Computed values

VPd2Pt2 (space group P4/m, No. 83), SL with (m, n) = (1, 1) by optB86b-vdW (remark: doubtful: it includes the strain energy of another functional's geometry) → ΔE_f -0.31 eV/atom
Sr3CaCuAgSb2 (space group Pm), 2 + 2 superlattice by r2SCAN → ΔE_f -0.71 eV/atom